## Al on In's site with added H near the interface of amorphous Al2O3 on amorphous In3GaZn2O8, 0.1 Å into the amorphous Al2O3 from interface 1
HSE06 results
remark: one site in one model; its depth differs with its charge; not checked against measurements
binding energy of H relative to interstitial H at 5.3 Å into the amorphous In3GaZn2O8, positive for bound, E_F at the a-In3GaZn2O8 VBM: -0.72 eV